We ran PBEsol on RuIr(110) (P4/mmm) (5.7 Å thick film) and found that its work function is 5.38 eV. When N_O (site 2 of 3) in ZrTi3O8 (C222) (1 in every 24 substituted) is calculated with PBEsol0 (remark: doubtful), the calculated widest gap near the Fermi level is 3.094 eV. We ran PET-OMat-S+D3(BJ) (machine-learned potential) on Sb4SSeTe4 (Pm) (remark: without LO-TO splitting) and found that its highest zone-center phonon frequency is 205 cm-1. We ran LDA on P_S (next to 1 Hg and 3 Mg) in MgHgS2 (R3m) (1 in every 14 substituted) (remark: doubtful: it includes the strain energy of another functional's geometry) and found that its substitution energy is 3.15 eV. We ran LDA on the (10-10) surface of LiCaP (P-62m) (18.0 Å film) and found that its electron affinity is 2.12 eV. When Ga2AlNP2 (Imm2) is calculated with revPBE, the calculated smallest direct gap is 0.466 eV. We ran LDA on Ta substituting for W in a sheet of WMoS3Te (25% Ta) (remark: doubtful) and found that its net spin moment of the cell is 0.000 μB and its largest spin moment on one atom is 0.000 μB. We ran SevenNet-0 (machine-learned potential) on Au substituting for Ge in GeSb2STe3 (R3m) (1 in 4) (remark: doubtful: it includes the strain energy of another functional's geometry) and found that its substitution energy is 0.23 eV.